DFT results

At the scalar-relativistic Hartree-Fock level, an isolated neutral P–Ir atom pair (lowest electronic state found, classical scattering by the repulsive part of the potential, by centre-of-mass energy) (remark: not checked against measurements) shows a diffusion cross section at 100 eV of 3.97 Å², a diffusion cross section at 300 eV of 2.51 Å², a diffusion cross section at 1000 eV of 1.34 Å² and a diffusion cross section at 3000 eV of 0.682 Å². At the r2SCAN ΔSCF on r2SCAN+rVV10 geometries level, a C atom (bonded to 3 H and N; one of 8 alike) of intact adsorbed Zr(NMe2)4 on Mo(110), with half a layer of O in threefold hollows (2×1) (coverage 0.89 per nm²) (remark: its lab check passed, but had no case like this; partly dissociated, with a bond stretched by over 18%) shows a C 1s core-electron binding energy (CEBE) from EF on a scale anchored to one measured line of 285.27 eV. At the r2SCAN level, interstitial H in amorphous In-Ga-Zn oxide (In:Ga:Zn = 1:3:2) (168-atom sample no. 6) (remark: a learned potential made the glass; not checked against measurements; the RPA puts such levels lower in energy) shows a +1/-1 charge-state transition level measured downward from the CBM (each charge at its preferred site, non-hydride configurations excluded at -1) of -0.64 eV and a (+1/-1) charge transition level below the conduction band minimum, between the most stable site of each charge state of -0.56 eV. At the B2GP-PLYP-D3(BJ)//ωB97X-D3(BJ) level, the gas-phase dissociative electron attachment e⁻ + GaMe(NMe2)2 → GaMe(NMe2) + NMe2⁻ (remark: not checked against measurements) shows a thermochemical threshold at 0 K of 2.78 eV.